Calculated properties

SiH2I2/a-SiO2 with 4.1 surface OH groups per nm², intact molecule, surface coverage 0.69 nm^-2 / r²SCAN+rVV10 (remark: one small patch, and a learned potential made the glass; the surface is metastable, as it has a lower form) / Bader net charge on the adsorbed molecule or its fragments 0.09 e / vacuum level shift ΔE_vac due to adsorption 0.07 eV
gaseous InH2(iPr), name: dihydrido(isopropyl)indium / PBE0-D3(BJ)//ωB97X-D3(BJ) (remark: not checked against measurements) / ionisation energy (vertical) 8.66 eV / adiabatic ionisation potential (AIP) 7.64 eV / EA_vert 0.26 eV / adiabatic electron affinity 0.54 eV / vertical detachment energy of the anion 1.17 eV
the reaction Mo(N(CH3)2)2* → Mo(CH3NCH2)(N(CH3)2)* + H* on Si-terminated Mo3Si(110) / RPBE//rev-vdW-DF2 (remark: the barrier may be too low, as DFT didn't follow the whole path) / intrinsic activation energy of the surface step, from the adsorbed reactant 0.79 eV
SiHI3 adsorbed on Si-terminated ZrSi2(021) (axes c < a < b) / rev-vdW-DF2 (remark: some starts fell apart, so it may be short-lived) / change in zero-point energy upon adsorption 0 eV / net adsorbate charge (Bader partitioning of the electron density) -0.13 e / adsorption-induced work function shift Δφ for a surface area of 0.92 nm² per adsorbate -0.86 eV / largest harmonic frequency of the adsorbed species 2132 cm⁻¹
ZrAu3 (Pmmn, orthorhombic), r²SCAN geometry, a < c < b setting / DFT (r2SCAN) / average carrier speed at the Fermi level 5.53 ×10⁵ m/s
the 180° domain wall on (10-10) in wurtzite MgTe, the zigzag inversion boundary IDB* / DFT (PBEsol) (remark: not checked against measurements) / domain wall formation energy (DWE) 63.7 mJ/m² / energy barrier for domain-wall motion by one step, per unit area 149.8 mJ/m² / polarization jump across the domain wall 87.2 μC/cm2
HfBe5 (P6/mmm), r2SCAN structure / r²SCAN + Boltzmann transport with a constant mean free path (remark: this method missed its lab check) / 295 K Hall concentration (unsigned, from the mean Hall coefficient) 1.15 ×10²² cm⁻³ / carrier Hall mobility normalised to a mean free path of 1 nm at 295 K 2.98 cm²/(V s)
α-quartz GeO2 (P3121), S on O's site, charge 0, atom: Ge with 3 O at 1.75 to 1.76 Å and 1 S at 2.17 Å, 2.2 Å from the defect / DFT (r2SCAN) / ground-state partial charge on germanium from Bader analysis 2.26 e / change in Ge Bader charge relative to the perfect crystal -0.26 e
the gas-phase reaction Rh(MeCp)(CO)2 + NH3 → Rh(NH2)(CO)2 + MeCpH / transition-state theory on r²SCAN-D4//PBE0-D3(BJ) (remark: not checked against measurements; the saddle lies below the separated products; the barrier from the reactants' complex may be much higher) / log10 k_eff (s⁻¹) per molecule at 100 Pa co-reactant pressure and 200 °C -10.2 / log10 k_eff (s⁻¹) per molecule at 100 Pa co-reactant pressure and 300 °C -7.2 / log10 k_eff (s⁻¹) per molecule at 100 Pa co-reactant pressure and 400 °C -5.8
B substituting for Si at the metastable form of the coincidence interface of C54 TiSi2(001) with N-terminated wurtzite AlN(000-1), one solute atom per 0.79 nm², matched at 4:9 surface cells, rotated by 0.1°, AlN strained by 2.5% and 1.9%, with a the shortest axis and c the longest / DFT (r2SCAN) (remark: not checked against measurements; an idealized interface, with no sites tried inside the AlN; the clean interface may be only metastable; the conductor would break within itself first; includes a transfer of charge that parted faces wouldn't have) / E_seg^surf for solute left on AlN after separation (reference: substitutional site in bulk TiSi2, negative if bound) -4.08 eV
Ga-P bond oxidation in an aqueous medium with Br2 as the oxidizing agent (GaP represented by a GaCl2(H2O)-PH2 cluster), extra explicit H2O: 3, etchant: 1 mol/L, reaction type: multistep oxidation / ωB97M-V/SMD//B3LYP-D4 (remark: this method missed its lab check; the metal has fewer neighbors than in many solids, so may react far more easily than its film; the metal may hold too few waters; ωB97M-V's barriers on metals are below measured ones) / gas-phase electronic energy term in the Gibbs free energy barrier ΔG‡ at 25 °C -89.4 kJ mol⁻¹ / continuum solvation term of the activation Gibbs energy ΔG‡ at 25 °C 66.4 kJ mol⁻¹ / ZPE correction to the activation free energy at 25 °C 3.3 kJ mol⁻¹ / thermal enthalpy part of the Gibbs energy barrier at 25 °C 0.0 kJ mol⁻¹ / −TΔS‡ at 25 °C 56.7 kJ mol⁻¹
solid Rh(C6H10O)(C5H5) (C6H10O has SMILES C=CCOCC=C), hypothetical P21/c molecular crystal with 4 formula units in the primitive cell, packing taken from the Co analog / rev-vdW-DF2 / ρ_calc 1.835 g/cm3 / length of the crystallographic unique axis 7.544 Å
the reaction MoOCl* → MoO* + Cl* on Mo(111) / RPBE//rev-vdW-DF2 (remark: this method puts whole depositions too far uphill) / reaction energy with each species adsorbed separately -0.01 eV
aqueous conversion of [Ga(H3SiO4)(OH)(H2O)4]⁺ (octahedral, singlet, ligand bound by 1 O, protonated at O ×3) to [Ga(H3SiO4)(OH)(H2O)3]⁺ (trigonal bipyramidal, singlet, ligand bound by 1 O, protonated at O ×3), balanced by liquid water; ligand, in any protonation state: silicate / PBE0-D3(BJ)/SMD//B3LYP-D4 with no outer waters (remark: not checked against measurements) / standard Gibbs energy difference (products − reactants) at 25 °C 3.4 kJ mol⁻¹
a-InGaZnO4 at a low density of 5.53 g/cm³, O atom (bonded to 1 In, 1 Ga and 1 Zn; 2.71 Å from the defect) at an O vacancy holding one H (charge +1; as H on metal; the missing O was bonded to 1 In, 1 Ga and 2 Zn; nearest metals Ga at 1.9 Å, Zn at 2.0 Å, In at 2.3 Å, Zn at 2.6 Å and Ga at 3.5 Å) / HSE06 on r²SCAN geometries (remark: such values missed their lab check; a learned potential made the glass) / NQCC C_Q for ¹⁷O 6.07 MHz
N_O in amorphous In-Zn oxide (In:Zn = 1:5), O site originally coordinated by three Zn (2.02, 2.04, 2.05 Å) and one In (2.30 Å), E_F at the CBM, referenced to ½N2 and ½O2 / hybrid DFT (HSE06) (remark: a learned potential made the glass; not checked against measurements, and a related check on crystals missed; one site in one model) / ΔE_f (charge +1) 4.88 eV / ΔE_f (charge -1) 3.80 eV
Si–N bond cleavage by H3PO4 at Si(NH2)2-NH in the Si(NH2)2NH(SiH2NH)2 ring (silicon nitride cluster model) in aqueous solution, 3 added explicit waters, c(etchant) = 1 mol/L, along the associative path / ωB97M-V/SMD//B3LYP-D4 (remark: this method missed its lab check; ωB97M-V's Si-N barriers are far below those from measured etch rates) / overall free-energy barrier ΔG‡ (25 °C, largest climb from the reactants or any earlier minimum) 13.8 kJ mol⁻¹ / log10 of the per-bond transition state theory rate in s⁻¹ at 25 °C in 1 M etchant 10.4
c-In2O3, S-on-O substitution (S_O), charge +3, spin 1/2, about C1 symmetry, nucleus: S with 1 O at 1.59 Å and 3 In at 2.51 to 2.63 Å, part of the defect and with the most spin / r²SCAN on HSE06 geometries (remark: this charge is never the stable one; the isotropic part lacks core polarization) / isotropic component of the sulfur-33 hyperfine interaction 46.3 MHz / anisotropic ³³S hyperfine parameter b (A∥ = a + 2b) 45.3 MHz
baddeleyite-type HfO2, C-on-O substitution complexed with a N-on-O substitution (C_O–N_O), charge state +1, 3-fold coordinated O site, C1 symmetry / PBEsol at r²SCAN's lattice / C–N bond length at the defect 1.293 Å
gas-phase reaction SnCl2 + H2O → SnCl(OH) + HCl / CCSD(T)//ωB97M-V (remark: not checked against measurements; the saddle lies below the separated products; the barrier from the reactants' complex may be much higher) / enthalpy of activation, ΔH‡, at T = 298 K for a single step, with separated reactants as the zero of enthalpy 26.3 kJ mol⁻¹
reaction RuO(dmbd)* → RuO* + dmbd* on Ru(10-11), dmbd: 2,3-dimethylbutadiene / harmonic transition-state theory on rev-vdW-DF2 (remark: this method missed its lab check on barriers; the barrier may be far too high, as the path may not begin at the reactant's lowest pose; an earlier saddle may be higher; only an estimate, as no saddle converged) / log₁₀ of the forward rate constant k_f (s⁻¹) at 200 °C -1.9 / log₁₀ of the forward rate constant k_f (s⁻¹) at 300 °C 0.7 / log₁₀ of the forward rate constant k_f (s⁻¹) at 400 °C 2.5 / log10 k_b (s⁻¹ per site, unit coverages) at 300 °C -0.1
ordered Hf0.5Zr0.5O2 (Pc, monoclinic), missing O atom complexed with an interstitial H atom (v_O–H_i), polar orthorhombic phase, Hf and Zr in alternate (001) planes, charge +1, on the O site with 2 Hf at 2.04 to 2.14 Å and 1 Zr at 2.17 Å, atom: Hf with 1 H at 2.10 Å and 6 O at 2.10 to 2.20 Å, 2.1 Å from the defect / r²SCAN ΔSCF (remark: such values missed their lab check, which had only other elements; the H fills the vacancy; the frozen core may make Hf's shifts 10 to 20% too large) / Hf 4f core-level shift relative to the perfect crystal 0.31 eV / initial-state Hf 4f binding-energy shift with respect to the pristine crystal 0.37 eV / final-state relaxation contribution to the Hf 4f BE shift from the perfect-lattice value -0.06 eV
removal of one fluorine atom from an isolated AlHF2 molecule to leave AlHF / B2GP-PLYP-D3(BJ)//ωB97X-D3(BJ) (remark: not checked against measurements) / bond dissociation energy at 0 K 6.74 eV
wurtzite Al0.67Sc0.33N with C on 4.17% of the anion sites and O on 4.17% of the anion sites, stress-free, one quasi-random Al32Sc16C2N44O2 cell, single domain / hybrid DFT (HSE06) (remark: the same calculation in r2SCAN+rVV10 missed its lab check) / piezoelectric coefficient d33 22.4 pm/V / piezoelectric coefficient d31 -7.8 pm/V / piezoelectric coefficient d15 -2.2 pm/V / d33,f with in-plane substrate clamping, along c 12.63 pm/V
the aqueous conversion of [Zn(C7H5O2)(H2O)5]⁺ (octahedral, singlet, ligand bound by 1 carboxyl O) to [Zn(C7H5O2)(H2O)4]⁺ (octahedral, singlet, ligand bound by 2 carboxyl O), balanced by liquid water; ligand, in any protonation state: benzoate / PBE0-D3(BJ)/SMD//B3LYP-D4 with no outer waters (remark: not checked against measurements) / standard Gibbs energy difference (products − reactants) at 25 °C 0.2 kJ mol⁻¹
O transfer from adsorbed MoO2 to the Mo/Si-terminated tetragonal MoSi2(110) surface to give MoO* and O* / harmonic transition-state theory on rev-vdW-DF2 (remark: this method missed its lab check on barriers) / log₁₀ of the forward rate constant k_f (s⁻¹) at 200 °C -2.4 / log₁₀ of the forward rate constant k_f (s⁻¹) at 300 °C 0.2 / log₁₀ of the forward rate constant k_f (s⁻¹) at 400 °C 2.0 / log10 k_b (s⁻¹ per site, unit coverages) at 300 °C 8.4
CH3I on Cu(111) / optB88-vdW//rev-vdW-DF2 (remark: the same calculation in rev-vdW-DF2 missed its lab check on binding energies) / harmonic ΔG_ads at 200 °C, 10 Pa 0.47 eV / harmonic ΔG_ads at 300 °C, 10 Pa 0.68 eV / harmonic ΔG_ads at 400 °C, 10 Pa 0.89 eV
gas-phase reaction GeCl2(OMe2) → GeCl2 + Me2O / PBE0-D3(BJ) / Ge-O bond length to the leaving ligand in the reactant 2.210 Å / total Mayer-Wiberg bond order to the leaving ligand 0.33 / compliance-based force constant of the bond that breaks 45 N/m / net Bader charge on the leaving group in the reactant 0.06 e / electronic dissociation energy to unrelaxed fragments 75 kJ mol⁻¹
amorphous oxide with a metal composition of In:Ga:Zn = 2:1:1, Ga atom (bonded to 5 O; 3.88 Å from the defect) at an O vacancy holding two H (charge +2; as one H on metal and a hydroxyl; the missing O was bonded to 1 In, 1 Ga and 2 Zn; nearest metals In at 1.8 Å, Zn at 2.0 Å, Zn at 2.2 Å, Ga at 2.4 Å and Zn at 3.6 Å) / HSE06 on r²SCAN geometries (remark: such values missed their lab check; a learned potential made the glass) / quadrupole interaction constant C_Q of the ⁷¹Ga nucleus 15.3 MHz
decomposition of surface-bound Co(PF3)2 to surface-bound Co(PF3) and PF3 on silicon-terminated CoSi2(111) / rev-vdW-DF2 (remark: this method missed its lab check) / intrinsic activation energy of the surface step, from the adsorbed reactant 0.82 eV
gaseous MnO2Cl, name: chlorodioxomanganese / CCSD(T)//ωB97X-D3(BJ) (remark: not checked against measurements; a ground state's spin is unsure) / vertical detachment energy of the anion 3.96 eV
Si, interstitial Zr atom (Zr_i), charge +1, spin 3/2, about Td symmetry, nucleus: Si with 4 Si at 2.32 to 2.47 Å and 1 Zr at 2.53 Å, 2.53 Å from the atom with the most spin, mean of 4 alike / PBEsol on HSE06 geometries (remark: the isotropic part lacks core polarization) / A_iso(²⁹Si) -11.4 MHz / anisotropic ²⁹Si hyperfine constant b (A∥ = a + 2b) -0.16 MHz